DFT-PBEsol gives the (11-20) surface of PbSiGe2 (R3m) (4.2 Å film) an EA of 4.42 eV.
SevenNet-l3i5 (machine-learned potential) predicts that a (11-20) slab of NbSiC2 (R3m) (film 6.4 angstroms in thickness) has a surface energy per unit area of 1.72 J m-2.
DFT (r2SCAN) predicts that SnSiC2 (P-4m2) has a maximum zone-centre vibrational frequency of the computational cell of 729.9 1/cm and a ΔE_mix vs. F-43m SnC and F-43m SiC of 116.3 meV/atom.
PW91 predicts that tungsten (W) (Im-3m) has an electronic DOS in a window of about ±0.2 eV centered on the Fermi energy of 0.457 states/eV per atom and an average vF of 8.283 10⁵ m/s.